With HSE06 on r²SCAN geometries, we obtain for a Ga atom (bonded to 4 O; 3.34 Å from the defect) at interstitial H (charge -1; as a hydroxyl; nearest metals Ga at 2.5 Å, Ga at 2.7 Å, In at 2.8 Å, In at 3.0 Å and Ga at 3.2 Å) in amorphous In-Ga-Zn oxide (In:Ga:Zn = 2:3:1) (remark: such values missed their lab check; a learned potential made the glass; it may ionize in a larger cell; metals trap two of the electrons, and in HSE06 such forms are almost never as stable as charge +1) a ⁷¹Ga quadrupolar coupling constant C_Q of 12.3 MHz.
With HSE06 on r²SCAN geometries, we obtain for a Ga atom (bonded to 4 O; 3.10 Å from the defect) at an O vacancy (charge +2; the missing O was bonded to 1 In, 1 Ga and 1 Zn; nearest metals In at 1.7 Å, Zn at 2.1 Å, Zn at 3.0 Å, Ga at 3.1 Å and Ga at 3.4 Å) in a-InGaZnO₄ (remark: such values missed their lab check; a learned potential made the glass; includes a lasting rearrangement of the glass) a ⁷¹Ga quadrupolar coupling constant C_Q of 29.3 MHz.
With DFT-r2SCAN, we obtain for a Ga atom (bonded to 4 O at 1.84 to 1.90 Å) in amorphous InGaZnO_x (In/Ga/Zn molar ratio 5/1/3) (pristine structure from quench run 4) (remark: such values missed their lab check; a learned potential made the glass) a ⁷¹Ga quadrupolar coupling constant C_Q of -8.3 MHz and an electric-field-gradient (EFG) asymmetry η of 0.43.
Calculations on a Ga atom (bonded to 4 O; 2.48 Å from the defect) at interstitial H (charge +1; as a hydroxyl; nearest metals Ga at 2.5 Å, Zn at 2.6 Å, In at 2.7 Å, Zn at 2.8 Å and In at 3.0 Å) in amorphous InGaZnO_x (In/Ga/Zn molar ratio 2/1/1) with DFT-r2SCAN (remark: such values missed their lab check; a learned potential made the glass; includes a lasting rearrangement of the glass) yield a ⁷¹Ga quadrupolar coupling constant C_Q of 16.9 MHz and an electric-field-gradient (EFG) asymmetry η of 0.28.
With DFT-r2SCAN, we obtain for a Ga atom (bonded to 5 O and 1 H; to 5 O without the defect; 2.03 Å from the defect) at interstitial H (charge -1; as H on metal; nearest metals Ga at 1.6 Å, Ga at 2.0 Å, Ga at 2.4 Å, In at 3.1 Å and Ga at 3.2 Å) in amorphous InGaO_x (In/Ga = 1/5) (remark: such values missed their lab check; a learned potential made the glass; usually not the lowest form at this charge; the sign means little, as η is near 1) a ⁷¹Ga quadrupolar coupling constant C_Q of 12.5 MHz and an electric-field-gradient (EFG) asymmetry η of 0.93.
With HSE06 on r²SCAN geometries, we obtain for a Ga atom (bonded to 4 O and 1 H; to 4 O without the defect; 1.70 Å from the defect) at interstitial H (charge -1; as H on metal; nearest metals Zn at 1.7 Å, Ga at 1.7 Å, Zn at 2.9 Å, Zn at 3.0 Å and In at 3.3 Å) in amorphous InGaZnO_x (In/Ga/Zn molar ratio 1/1/2) (remark: such values missed their lab check; a learned potential made the glass; usually not the lowest form at this charge; includes a lasting rearrangement of the glass) a ⁷¹Ga quadrupolar coupling constant C_Q of 12.2 MHz.
Calculations on a Ga atom (bonded to 4 O; 3.32 Å from the defect) at an O vacancy (charge 0; the missing O was bonded to 2 Ga and 2 Zn; nearest metals Ga at 1.5 Å, Ga at 1.7 Å, Zn at 2.5 Å, Zn at 2.6 Å and Ga at 3.3 Å) in amorphous GaZnO_x (Ga/Zn = 5/1) with HSE06 on r²SCAN geometries (remark: such values missed their lab check; a learned potential made the glass) yield a ⁷¹Ga quadrupolar coupling constant C_Q of 20.1 MHz.
With LAK on r²SCAN geometries, we obtain for a Ga atom (bonded to 5 O; 2.92 Å from the defect) at interstitial H (charge +1; as a hydroxyl; nearest metals In at 2.3 Å, Ga at 2.6 Å, In at 2.6 Å, In at 2.7 Å and Ga at 2.9 Å) in amorphous In-Ga-Zn oxide (In:Ga:Zn = 2:2:1) (remark: such values missed their lab check; a learned potential made the glass) a ⁷¹Ga quadrupolar coupling constant C_Q of 12.9 MHz.
With DFT-r2SCAN, we obtain for a Ga atom (bonded to 4 O; 3.65 Å from the defect) at an O vacancy holding one H (charge +1; as H on metal; the missing O was bonded to 1 Ga and 3 Zn; nearest metals Zn at 1.5 Å, Zn at 2.1 Å, Zn at 2.1 Å, Ga at 2.4 Å and Zn at 3.4 Å) in amorphous GaZnO_x (Ga/Zn = 1/5) (remark: such values missed their lab check; a learned potential made the glass; the sign means little, as η is near 1) a ⁷¹Ga quadrupolar coupling constant C_Q of -5.6 MHz and an electric-field-gradient (EFG) asymmetry η of 0.99.
With LAK on r²SCAN geometries, we obtain for a Ga atom (bonded to 4 O; to 5 O without the defect; 2.39 Å from the defect) at an O vacancy holding one H (charge +1; as H on metal; the missing O was bonded to 3 Ga; nearest metals Ga at 1.7 Å, Ga at 1.8 Å, Ga at 2.4 Å, Ga at 3.0 Å and Ga at 3.1 Å) in a-Ga₂O₃ (remark: such values missed their lab check; a learned potential made the glass; includes a lasting rearrangement of the glass) a ⁷¹Ga quadrupolar coupling constant C_Q of -21.9 MHz.
Calculations on a Ga atom (bonded to 4 O at 1.80 to 1.93 Å) in amorphous In-Ga-Zn oxide (In:Ga:Zn = 1:4:1) (defect-free, quenched sample 2) with DFT-r2SCAN (remark: such values missed their lab check; a learned potential made the glass) yield a ⁷¹Ga quadrupolar coupling constant C_Q of 14.7 MHz and an electric-field-gradient (EFG) asymmetry η of 0.34.
Calculations on a Ga atom (bonded to 5 O; 3.90 Å from the defect) at interstitial H (charge -1; as H on metal; nearest metals Ga at 1.5 Å, Ga at 2.2 Å, Ga at 2.8 Å, Ga at 3.1 Å and Ga at 3.7 Å) in amorphous In-Ga oxide (In:Ga = 1:2) with DFT-r2SCAN (remark: such values missed their lab check; a learned potential made the glass; usually not the lowest form at this charge; includes a lasting rearrangement of the glass) yield a ⁷¹Ga quadrupolar coupling constant C_Q of -20.1 MHz and an electric-field-gradient (EFG) asymmetry η of 0.56.
Calculations on a Ga atom (neighbours O at 1.80, 1.81 and 1.87 Å; H at 1.65 Å; nearest metal Zn at 2.64 Å; 1.65 Å from the defect) at an O vacancy holding one H (charge +1; as H on metal; the missing O was bonded to 2 Ga and 2 Zn; nearest metals Ga at 1.9 Å, Zn at 2.1 Å, Zn at 2.5 Å, Ga at 3.0 Å and Zn at 3.1 Å) in amorphous InGaZnO_x (In/Ga/Zn molar ratio 1/3/6) with DFT-r2SCAN (remark: such values missed their lab check; a learned potential made the glass) yield a ⁷¹Ga quadrupolar coupling constant C_Q of 15.3 MHz and an electric-field-gradient (EFG) asymmetry η of 0.43.
Calculations on a Ga atom (bonded to 4 O; 3.66 Å from the defect) at interstitial H (charge +1; as a hydroxyl; nearest metals Ga at 2.4 Å, Ga at 2.7 Å, In at 2.8 Å, Ga at 3.1 Å and Ga at 3.4 Å) in amorphous InGaZnO_x (In/Ga/Zn molar ratio 3/2/1) with HSE06 on r²SCAN geometries (remark: such values missed their lab check; a learned potential made the glass) yield a ⁷¹Ga quadrupolar coupling constant C_Q of 10.8 MHz.
Calculations on a Ga atom (bonded to 4 O; 2.64 Å from the defect) at interstitial H (charge +1; as a hydroxyl; nearest metals Ga at 2.2 Å, Ga at 2.3 Å, Ga at 2.6 Å, Ga at 2.8 Å and Ga at 3.4 Å) in amorphous GaZnO_x (Ga/Zn = 2/1) with LAK on r²SCAN geometries (remark: such values missed their lab check; a learned potential made the glass) yield a ⁷¹Ga quadrupolar coupling constant C_Q of -11.0 MHz.
Calculations on a Ga atom (with a share of the trapped electrons; neighbours O at 1.88, 1.89 and 1.95 Å; nearest metal Ga at 2.57 Å; 1.76 Å from the defect) at an O vacancy (charge 0; the missing O was bonded to 2 Ga and 1 Zn; nearest metals Ga at 1.5 Å, Ga at 1.8 Å, Zn at 2.7 Å, Ga at 3.4 Å and Zn at 3.5 Å) in amorphous In-Ga-Zn oxide (In:Ga:Zn = 1:3:2) with DFT-r2SCAN (remark: such values missed their lab check; a learned potential made the glass) yield a ⁷¹Ga quadrupolar coupling constant C_Q of -20.7 MHz and an electric-field-gradient (EFG) asymmetry η of 0.74.